crystal & symmetry & system & functional & E$_{vac}$ − E$_{CBM}$ [eV] & measured \\
\hline
tetradymite-type Sb$_2$SeTe$_2$ & - & sheet, thickness of 2 layers & rVV10 & 4.7 & - \\
tetragonal LaSbTe & P4/nmm, No. 129 & (100) slab, thickness t = 4.4 Å & GGA-PBE & 4.7 & - \\
trigonal ordered Cd$_{0.5}$Hg$_{0.5}$S & P3m1, No. 156 & (11$\bar{2}$0) slab, thickness t = 6.2 Å & HSE06@PBE & 4.0 & - \\
InGaAlAs3 & P3m1 & (11-20) surface, 6.3 Å film & HSE06 & 4.5 & - \\
orthorhombic SrCuO$_2$ & - & (001) slab, thickness t = 4.0 Å & GGA-PBE & 3.8 & - \\
trigonal Pb$_3$C$_2$Ge & P3m1, No. 156 & (11$\bar{2}$0) slab, thickness t = 4.0 Å & GGA-PBE & 4.1 & - \\
zinc-blende CdS & - & (110) slab, thickness t = 12.5 Å & PBE0@PBE & 3.9 & CdS (P63mc): electron affinity = 4.5 eV \\
rhombohedral ordered In$_{0.8}$Ga$_{0.2}$As$_{0.8}$Sb$_{0.2}$ & R3m, No. 160 & (11$\bar{2}$0) slab, thickness t = 6.5 Å & GGA-PBEsol & 4.6 & - \\